Computed values

Formula & Symmetry & System & Method & Result \\
\hline
tetragonal Y(O2)F & P-421m & - & r²SCAN+rVV10 & formation energy -2.83 eV per atom \\
orthorhombic KBiF4 & Pnma & element: F & r²SCAN, harmonic & lowest optical phonon at Γ (negative if imaginary) by r2SCAN 7 cm⁻¹; highest phonon at Γ without the LO shift by r2SCAN 412 cm⁻¹; lowest phonon among the waves that double the cell (negative if imaginary) by r2SCAN 6 cm⁻¹; most imaginary phonon (negative, or 0 if there is none) by r2SCAN 0 cm⁻¹; top of the phonon spectrum by r2SCAN 424 cm⁻¹; mean phonon frequency by r2SCAN 200 cm⁻¹ \\
Tl2BiSc5Te10 & C2/m & (20-1) surface & r2SCAN & surface energy 0.23 J/m² \\
hexagonal Ru2Os4Ir & P63/mmc & - & Meep, on r²SCAN & wire-grid extinction ratio at 365 nm 41.4 dB; wire-grid transmittance at 365 nm 68 % \\